{"compound": "α-cristobalite SiO2(101) with 4.9 single silanols per nm²", "system": "etch step (*NH)2(*O)SiF + HF(g) + NH3(g) → (*NH)(*O)SiF2···*NH2 + NH3(g) (HF adding across the Si-N back bond, with NH3 as the proton's relay; NH in place of two of the site's O neighbours), 1.63 nm² cell", "method": "r²SCAN+rVV10", "remark": "a proton is already shared or passed in the adsorbed state", "zero-point correction to the co-adsorption energy of both molecules before reaction [eV]": 0.20}